Computed values

compound, system, method, remark, segregation energy from a substitutional site in bulk Cu (negative if bound) [eV]
Rh at the Σ5 (310)[001] symmetric tilt grain boundary in fcc Cu, "substituting for Cu 1.1 Å from the boundary plane, one solute atom per 0.81 nm²", DFT (r2SCAN), this method missed its lab check, 0.27